trigonal intermetallic AuAg2 (No. 164), (10-11) surface plane, 9.6 Å film by DFT-PBE -> surface formation energy 0.74 J m⁻²
C54 TiSi2 (Fddd), (001) surface, 10.6 Å film by DFT-r2SCAN (remark: doubtful: it includes the strain energy of another functional's geometry) -> surface formation energy 1.98 J m⁻²
tetragonal In5P2As2Sb (No. 119), (100) surface plane, 6.4 Å film by DFT-PBE (remark: doubtful: it includes the strain energy of another functional's geometry) -> surface formation energy 0.51 J m⁻²
HfTiN2 (P4/mmm), (110) surface, 4.4 Å film by DFT-PBE (remark: doubtful: it includes the strain energy of another functional's geometry) -> surface formation energy 1.42 J m⁻²
trigonal intermetallic MnFeNi (No. 156), (11-20) surface plane, 6.1 Å film by DFT-PBEsol (remark: doubtful: a missing or small moment may come from starting with too little spin, or none) -> surface formation energy 3.30 J m⁻²
trigonal intermetallic AgCuZn3 (No. 156), (11-20) surface plane, 6.4 Å film by DFT-PBE -> surface formation energy 0.81 J m⁻²
trigonal PtSb2 (platinum diantimonide) (No. 164), (10-10) surface plane, 10.4 Å film by DFT-r2SCAN (remark: doubtful: it includes the strain energy of another functional's geometry) -> surface formation energy 0.67 J m⁻²
monoclinic intermetallic Cu6Zn (No. 12), (100) surface plane, 15.4 Å film by DFT-PBEsol -> surface formation energy 1.85 J m⁻²